DFT results

When Mn2Ge in P63/mmc, No. 194 (non-spin-polarized) is calculated with LDA, the calculated bandgap is 0.0 eV.

We ran AM05 on CdCuZn2Se4 in I-42m (on the lattice of MgCuZn2Se4) and found that its calculated bandgap is 0.0 eV.